First-principles data

We ran RPBE + harmonic transition-state theory on rescaled r2SCAN geometries and vibrations on B interstitial migration in NiSi in Pnma, orthorhombic (in the direction of most rapid transport, [100]) (remark: not checked against measurements; a lower path may have been missed; most of the impurity would be trapped at vacancies, so a measured diffusivity would be lower) and found that its log10 of the diffusivity in m²/s (100 °C) is -16.7, its log10 of the diffusivity in m²/s (400 °C) is -11.9, its log10 of the diffusivity in m²/s (800 °C) is -9.8, its activation energy of diffusion (Arrhenius slope at 400 °C) is 0.78 eV and its log10 of the diffusion prefactor D0 in m²/s (400 °C) is -6.1.
We ran HSE06 ΔSCF on a Ga atom (bonded to 3 N at 1.98 to 2.11 Å and 1 Ga at 2.68 Å; 1.8 Å from the defect's centre; 5.9 Å into the Al0.25Ga0.75N from the interface at the Ga face (0001) of Al0.25Ga0.75N) at an N vacancy (charge -1; 6.1 Å into the Al0.25Ga0.75N from the interface at the N face (000-1) of Al0.25Ga0.75N) in a stack of Al2O3/Al0.25Ga0.75N(0001) stack (remark: atoms' shifts narrowly missed their lab check; one small model of the interface; the glass has partly ordered) and found that its core-level Ga 2p binding-energy shift (relative to the same atom without the defect) is -0.91 eV.
We ran r2SCAN-D4//ωB97X-D3(BJ) on the gas-phase dissociation W(CO)5(N2) → W(CO)4(N2) + CO (remark: not checked against measurements) and found that its bond dissociation energy at 0 K is 2.03 eV.
We ran rev-vdW-DF2//r2SCAN+rVV10 on the reaction HCl(g) → Cl(surface) + 1/2 H2(g) on initially bare TiN(100), after adsorbing 16.8 Cl per nm² (0.71 nm² cell) (remark: not checked against measurements; a rebuilt layer, which a real surface needn't reach; the slab may be too thin) and found that its mean reaction energy (from zero up to this coverage) is -0.67 eV.
We ran PBEsol + Landauer transport on the Σ13 (510)[001] symmetric tilt grain boundary in θ-CuAl2 (remark: the same calculation in r2SCAN missed its lab check on pure metals' clean boundaries; may include another fault beside the boundary; a lower structure may exist) and found that its specific resistance is 0.673 fΩ m², its mean electron reflection probability is 39.5 % and its Landauer conductance per area is 0.5859 ×10¹⁵ S/m².
When the gas-phase electron-impact dissociative ionization WBr2 + e⁻ → Br⁺ + WBr + 2e⁻ is calculated with B2GP-PLYP-D3(BJ)//ωB97X-D3(BJ) (remark: not checked against measurements), the thermochemical threshold energy at 0 K is 15.68 eV.
When the reaction Rh(CH2CHCH2)3* + O* → Rh(CH2CHCH2)2* + CH2CHCH2O* on Rh(111) precovered with 5.7 CO per nm² (slab area 1.57 × 10⁻¹⁴ cm² per cell) is calculated with rev-vdW-DF2 (remark: the barrier may be too low, as DFT didn't follow the whole path; DFT didn't follow the whole path), the Rh-C distance in the transition state (breaking bond) is 2.94 Å, the C-O distance in the transition state (forming bond) is 1.95 Å, the magnitude of the transition state's imaginary frequency (rigid slab) is 480 cm-1, the net Bader charge on the adsorbate in the transition state is 0.07 e and the zero-point correction to the forward barrier is -0.06 eV.
We ran r2SCAN+rVV10//rev-vdW-DF2 on MoI4 on the (321) surface of molybdenum (remark: the same calculation in rev-vdW-DF2 missed its lab check; some starts fell apart, so it may be short-lived) and found that its adsorption energy (negative if bound) is -7.20 eV and its formation energy (against Mo(s), HI(g) and H2(g)) is -8.56 eV.
When the complex formed by C at a substitutional site and a monovacancy in Si-I (+1 charge state, C_3v configuration) is calculated with PBEsol at r2SCAN's lattice, the mean distance from C to 3 Si neighbours (for the defect's C, 64-site cell, one k-point) is 1.906 Å.
When gaseous BiF2⁻ (triplet, anion of: bismuth difluoride) is calculated with B2GP-PLYP-D3(BJ)//ωB97X-D3(BJ) (remark: a ground state's spin is unsure), the electronic energy of the singlet relative to the triplet is 0.05 eV.
When a neutral monovacancy in Re in P63/mmc, hexagonal is calculated with r2SCAN (remark: not checked against measurements), the formation energy is 3.25 eV.
When the reaction SiBr2Cl* → SiBr2* + Cl* on Si/Ti-terminated C54-TiSi2(131) (axes a < b < c) is calculated with RPBE//rev-vdW-DF2 (remark: a reactant or product has no intact minimum; further bonds break past the saddle), the activation barrier from the adsorbed reactant is 0.10 eV.